DFT results

Crystal  Symmetry  Method  Result
monoclinic FrGaH3  C2/m, no. 12  r2SCAN+SOC  spin-splitting energy ΔE (VB) 0.00 meV; valence-band spin-splitting coefficient α 0.00 eV Å; spin-orbit-induced spin splitting in the conduction band 0.00 meV; conduction-band spin-splitting constant α 0.00 eV Å
CaTiF6  R-3  r2SCAN+SOC  spin-splitting energy ΔE (VB) 0.00 meV; valence-band spin-splitting coefficient α 0.00 eV Å; spin-orbit-induced spin splitting in the conduction band 0.00 meV; conduction-band spin-splitting constant α 0.00 eV Å
orthorhombic Cs2CuAs  Cmcm, no. 63  r2SCAN+SOC  spin-splitting energy ΔE (VB) 0.00 meV; valence-band spin-splitting coefficient α 0.00 eV Å; spin-orbit-induced spin splitting in the conduction band 0.00 meV; conduction-band spin-splitting constant α 0.00 eV Å
monoclinic Cu2ZnF8  P21/c, no. 14  r2SCAN+SOC  spin-splitting energy ΔE (VB) 0.00 meV; valence-band spin-splitting coefficient α 0.00 eV Å; spin-orbit-induced spin splitting in the conduction band 0.00 meV; conduction-band spin-splitting constant α 0.00 eV Å
tetragonal Hf2Ni2InBi  I-42d, no. 122  r2SCAN+SOC  spin-splitting energy ΔE (VB) 0.00 meV; spin-orbit-induced spin splitting in the conduction band 4 meV; conduction-band spin-splitting constant α 0.20 eV Å
KBiCdBr6  P-31c  r2SCAN+SOC  spin-splitting energy ΔE (VB) 0.00 meV; valence-band spin-splitting coefficient α 0.00 eV Å; spin-orbit-induced spin splitting in the conduction band 0.00 meV; conduction-band spin-splitting constant α 0.00 eV Å
triclinic C8H13NO7  P-1, no. 2  r2SCAN+SOC  spin-splitting energy ΔE (VB) 0.00 meV; valence-band spin-splitting coefficient α 0.00 eV Å; spin-orbit-induced spin splitting in the conduction band 0.00 meV; conduction-band spin-splitting constant α 0.00 eV Å
Bi(TeO3)F  Pca21  r2SCAN+SOC  spin-splitting energy ΔE (VB) 13 meV; spin-orbit-induced spin splitting in the conduction band 140 meV; conduction-band spin-splitting constant α 1.0 eV Å
triclinic LaCuW2O8  P-1, no. 2  r2SCAN+SOC  spin-splitting energy ΔE (VB) 0.00 meV; valence-band spin-splitting coefficient α 0.00 eV Å; spin-orbit-induced spin splitting in the conduction band 0.00 meV; conduction-band spin-splitting constant α 0.00 eV Å
Rh3TeBr7  P3m1  r2SCAN+SOC  spin-splitting energy ΔE (VB) 32 meV; spin-orbit-induced spin splitting in the conduction band 0.00 meV
orthorhombic SrAg2Ta2O7  Immm, no. 71  r2SCAN+SOC  spin-splitting energy ΔE (VB) 0.00 meV; valence-band spin-splitting coefficient α 0.00 eV Å; spin-orbit-induced spin splitting in the conduction band 0.00 meV; conduction-band spin-splitting constant α 0.00 eV Å
monoclinic Cs8O3Cl2  C2/m, no. 12  r2SCAN+SOC  spin-splitting energy ΔE (VB) 0.00 meV; valence-band spin-splitting coefficient α 0.00 eV Å; spin-orbit-induced spin splitting in the conduction band 0.00 meV; conduction-band spin-splitting constant α 0.00 eV Å
cubic In2SiF6  Fm-3m, no. 225  r2SCAN+SOC  spin-splitting energy ΔE (VB) 0.00 meV; valence-band spin-splitting coefficient α 0.00 eV Å; spin-orbit-induced spin splitting in the conduction band 0.00 meV; conduction-band spin-splitting constant α 0.00 eV Å
monoclinic CsAgCdCl4  P21/m, no. 11  r2SCAN+SOC  spin-splitting energy ΔE (VB) 0.00 meV; valence-band spin-splitting coefficient α 0.00 eV Å; spin-orbit-induced spin splitting in the conduction band 0.00 meV; conduction-band spin-splitting constant α 0.00 eV Å
KCdAsBr6  P312  r2SCAN+SOC  spin-splitting energy ΔE (VB) 63 meV; spin-orbit-induced spin splitting in the conduction band 130 meV
rhombohedral Mg3CdCl8  R-3m, no. 166  r2SCAN+SOC  spin-splitting energy ΔE (VB) 0.00 meV; valence-band spin-splitting coefficient α 0.00 eV Å; spin-orbit-induced spin splitting in the conduction band 0.00 meV; conduction-band spin-splitting constant α 0.00 eV Å